Computed values

compound & space group & system & method & remark & result \\
\hline
Heusler Co2MnGa & - & dilute Sr solute & r2SCAN & it replaces Mn; with a chemical potential of -0.34 eV for the replaced atom & ΔH_sol (elemental solute reference) 4.72 eV \\
La3CoO6 & Cmc21 & (110) surface plane, terminated by O over La, O and Co, from the bulk band edges & r2SCAN+U & - & IP 4.52 eV \\
Ca2MnAl2Si3O12(OH) & P21/m & (10-1) surface plane, terminated by half a layer of Al over O & r2SCAN+U & - & local moment on the manganese atoms nearest the surface 3.30 Bohr magnetons \\
wurtzite AlN & P63mc & Ga on Al's site next to Si on Al's site & r2SCAN & - & lowest calculated energy vs. the NN pair (charge +1, separation 4.37 Å) 0.02 eV \\